Simulation summary

rev-vdW-DF2 predicts that V<sub>Ta</sub> (q = 0) (site 2 of 2) in zirconium tantalum carbide (ZrTa<sub>3</sub>C<sub>4</sub>) (space group Pmmm, No. 47) (32-atom supercell) has an electronic DOS in a window of about ±0.4 eV centered on the Fermi energy of 0.260 states/eV per atom.
OFR2 gives Ti<sub>6</sub>PdSn intermetallic (space group Pm-3, No. 200) an electronic DOS in a window of about ±0.4 eV centered on the Fermi energy of 1.198 states/eV per atom.